At the HSE level, TaRhNi2 (P4/mmm, #123) shows a D(E) averaged from about 0.4 eV below to about 0.4 eV above EF of 0.304 states/eV per atom. According to r²SCAN, FeCo5Pt6 (P4/mmm) has a D(E) averaged from about 0.4 eV below to about 0.4 eV above EF of 0.779 states/eV per atom, a spin polarization P close to the Fermi level of -61.29 % and a highest spin magnetic moment among all atomic sites of 3.166 Bohr magnetons. According to r²SCAN, an arsenic-on-aluminum substitution in alpha-Ti3AlC2 (site fraction 1/8) has a D(E) averaged from about 0.4 eV below to about 0.4 eV above EF of 0.295 states/eV per atom. At the r2SCAN+D3(BJ) level, a neutral H interstitial in ZrNb2MoS8 (Imm2) (24-atom cell) (remark: doubtful: the cells may be in different spin or electronic states, so their differences needn't come from the stated change) shows a D(E) averaged from about 0.4 eV below to about 0.4 eV above EF of 0.397 states/eV per atom, a spin polarization P close to the Fermi level of -6.28 %, a total spin moment per cell of 1.938 Bohr magnetons and a highest spin magnetic moment among all atomic sites of 0.446 Bohr magnetons.